We ran HSE06 hybrid DFT on Ti₅O₂ (001) (C2/c) (t_film = 8.0 Å) and found that its electronic DOS in a window of about ±0.2 eV centered on the Fermi energy is 0.439 states/eV per atom.

When Mg substituting for In (next to 2 As and 2 P) in In5P2As2Sb (Cm) (1 in 15) is calculated with HSE06 hybrid DFT, the substitution energy is 0.05 eV.

We ran r2SCAN+SOC on a V_Zn× center (site 1 of 3) in ZrPt₆Zn₅ (C2/m) (pure-element reservoirs, 36-atom supercell) (remark: doubtful: it includes the strain energy of another functional's geometry) and found that its formation enthalpy is 1.33 eV.

We ran r2SCAN meta-GGA on Cu₄Al (P2₁/m) and found that its electronic DOS in a window of about ±0.2 eV centered on the Fermi energy is 0.284 states/eV per atom.

We ran r2SCAN+D3(BJ)-ATM on an ultrathin sheet of NbVS₅ (P2₁/m) (number of layers: 1) and found that its workfunction is 4.94 eV.

We ran DFT-LDA on a Gaᵢ× center in Ga₃AlNP₃ (P3m1) (pure-element reservoirs, 32-atom supercell) (remark: doubtful: it includes the strain energy of another functional's geometry) and found that its formation enthalpy is 1.56 eV.

We ran r2SCAN meta-GGA on a Sn_Pd center (site 2 of 2) in TiAl3-type TaPd₃ (1-in-27 replacement) and found that its substitution energy is 1.27 eV.

When cubic CaGeO₃ perovskite is calculated with HISS, the bulk modulus is 224 GPa. Experiment gives CaGeO3 (GdFeO3-type perovskite, Pnma) a bulk modulus of 194 GPa (isothermal, from high-pressure compression).

When a V_Ga× center (next to 4 P) in Ga₃Al₃P₄As₂ (Pm) (pure-element reservoirs, 24-atom supercell) is calculated with MACE-MPA-0+D3(BJ) (machine-learned potential), the formation enthalpy is 3.44 eV.

When a P_Ge center (next to 4 Si) in ordered Sn₀.₂₅Si₀.₂₅Ge₀.₅ (P-4m2) (1-in-16 replacement) is calculated with HSE06 hybrid DFT, the calculated widest DOS gap near the Fermi level E_F is 0.206 eV and the calculated highest occupied to lowest unoccupied eigenvalue gap is 0.000 eV.

We ran N12 on a V_Nb× center in Ti₂NbB₄ (Immm) (supercell size: 35 atoms) and found that its electronic DOS in a window of about ±0.4 eV centered on the Fermi energy is 0.440 states/eV per atom.

We ran DFT (PBEsol) on Ag substituting for Ni (12-fold site) in Ca3Ni7B2 (C2/m) (1 in 21) and found that its electronic DOS in a window of about ±0.4 eV centered on the Fermi energy is 0.393 states/eV per atom.

When ordered Ti₃Mo₀.₅W₁.₅Rh (I4mm) is calculated with MS2 (remark: doubtful: it includes the strain energy of another functional's geometry), the mixing enthalpy with respect to P4/mmm Ti₃Mo₂Rh and P4/mmm Ti₃W₂Rh is -0.170 meV/atom.

We ran r2SCAN meta-GGA on the (100) surface of SrMgPdGe2 (I-4m2) (4.3 Å film) and found that its average nearest-neighbor distance ⟨d_NN⟩ is 2.673 Å, its height difference between the highest and lowest nuclei in the film is 3.652 Å and its smallest interatomic separation is 2.483 Å.

We ran r2SCAN meta-GGA on TaMo₃Se₆Te₂ (Cm) and found that its calculated energy gap is 0.00 eV.

When NaZnAsO₄ (100) (I-4) (t_film = 12.8 Å) is calculated with r2SCAN meta-GGA, the IP is 7.22 eV.

We ran HSE06 hybrid DFT on V₅SeS₃ (Cm) and found that its electronic DOS in a window of about ±0.4 eV centered on the Fermi energy is 0.423 states/eV per atom.

We ran r2SCAN meta-GGA on Hf substituting for Zr in Zr4RhGe (I422) (1 in 16) and found that its electronic DOS in a window of about ±0.4 eV centered on the Fermi energy is 0.930 states/eV per atom.

We ran DFT (PBEsol) on Sc₃Zn₂Ga (P4/mmm) and found that its formation energy from the elements is -0.48 eV per atom.

When a V_Mg× center (next to 2 Ga and 10 Mg) in Mg₁₄CrGa (P-6m2) (supercell size: 32 atoms) is calculated with HSE06 hybrid DFT, the electronic DOS in a window of about ±0.4 eV centered on the Fermi energy is 0.338 states/eV per atom, the spin polarization ratio near the Fermi energy is -5.85 % and the largest single-site spin moment (m_max) is 4.343 μ_B.

We ran HSE06 hybrid DFT on ordered Mg₀.₅Zn₀.₅Sc (110) (P4/mmm) (t_film = 9.4 Å) (remark: doubtful: it includes the strain energy of another functional's geometry) and found that its surface formation energy is 1.29 J/m².

We ran DFT (PBEsol) on Zr3Ti4N7 (R-3m) and found that its formation energy from the elements is -1.88 eV per atom.

When ZrCuSiP (100) (P4/nmm) (t_film = 7.1 Å) is calculated with DFT-LDA, the electronic DOS in a window of about ±0.2 eV centered on the Fermi energy is 0.468 states/eV per atom.

When a Baᵢ× center in Ba₃Ge₂Te₆ (I4/mmm) (pure-element reservoirs, 33-atom supercell) is calculated with MS-B86bl (remark: doubtful: it includes the strain energy of another functional's geometry), the formation enthalpy is -1.58 eV.